IrLiSe2 (R-3m, #166)
functional: HSE06 hybrid DFT
remark: without LO-TO splitting
highest zone-center phonon frequency: 223 cm⁻¹